Simulation summary

According to r2SCAN+rVV10, wurtzite Al0.75Sc0.25N:Si with 6.25% cation-site substitution and 2.08% of cation sites vacant for charge compensation (film orientation (0001), 0% biaxial strain, single quasi-random Al32Sc12Si3N48 supercell, mono-domain) (remark: not checked against measurements) has a piezoelectric constant e33 of 2.23 C/m2, a piezoelectric constant e31 of -0.59 C/m2, a piezoelectric constant e15 of -0.28 C/m2 and an e31,eff of a substrate-clamped thin film of -1.69 C/m2.
At the r2SCAN+rVV10 level, HfCl4 adsorbed on a full inhibitor layer of (dimethylamino)trimethylsilane (bound by SiMe3(NMe2) → SiC5H14N* + ½ H2; 2.0 per nm²) on bare Cu(100) (1.01 nm² cell) (remark: not checked against measurements; it binds more strongly between the inhibitors) shows a molecular adsorption energy, E(surface + molecule) − E(surface) − E(molecule) of -1.05 eV.
According to HSE06, N on O's site in amorphous In-Ga oxide (In:Ga = 1:1) (at an O site originally bonded to Ga at 1.88 Å, Ga at 1.93 Å, In at 2.17 Å) (remark: a learned potential made the glass; not checked against measurements, and a related check on crystals missed; the RPA puts such levels lower in energy; one site in one model) has a (+/-) defect level below the bottom of the conduction band of 0.61 eV.
According to r²SCAN, interstitial H near the interface of HfO2 on Si(001) (7.9 Å into the Si from interface 2, the lower (001) face of Si against HfO2, bonded to 2 Si at charge +1, bonded to 1 Si at charge -1) (remark: one site in one model; a metastable level in HSE06; its depth differs with its charge; the same calculation in HSE06 missed its lab check) has a Fermi energy relative to the Si VBM at which charge states +1 and 0 are equally stable of 0.57 eV.